{"compound": "tetragonal Sc2WO6", "space_group": "P4_2/mnm", "method": "r2SCAN", "density [g/cm³]": 5.82, "energy above competing phases [meV/atom]": 9, "cohesive energy [eV/atom]": 6.87}